When the 119Sn nuclear gamma resonance (NGR) spectrum of tetragonal Sn$_{3}$AlAg$_{4}$Sr$_{2}$ (P-4m2, No. 115) is calculated with DFT (r2SCAN), the mean isomer shift against CaSnO3 or SnO2 is 1.93 mm/s.